Simulation summary

HfO2 (P4_2/nmc), substitutional calcium impurity at the hafnium site | DD-RSH-CAM | charge-state transition level (0/2-) referenced to the VBM 2.05 eV | charge-state transition level (0/2-) under the CBM 5.27 eV